First-principles data

- In-Ga-Zn oxide (amorphous, 2:3:1 metal atomic ratio), O atom (bonded to 3 In; to 3 In and 1 Ga without the defect; 2.78 Å from the defect) at an O vacancy (charge +2; the missing O was bonded to 1 In and 2 Ga; nearest metals Ga at 1.9 Å, In at 2.0 Å, Ga at 2.2 Å, In at 2.9 Å and Ga at 3.6 Å): HSE06 on r²SCAN geometries (remark: such values missed their lab check; a learned potential made the glass; includes a lasting rearrangement of the glass) ¹⁷O NMR quadrupolar coupling parameter C_Q 3.77 MHz
- amorphous In-Ga oxide (In:Ga = 1:5), O atom (bonded to 3 Ga; 3.23 Å from the defect) at an O vacancy holding one H (charge +1; as H on metal; the missing O was bonded to 1 In and 2 Ga; nearest metals Ga at 1.9 Å, Ga at 2.1 Å, In at 2.2 Å, Ga at 3.6 Å and Ga at 3.6 Å): LAK on r²SCAN geometries (remark: such values missed their lab check; a learned potential made the glass) ¹⁷O NMR quadrupolar coupling parameter C_Q 4.97 MHz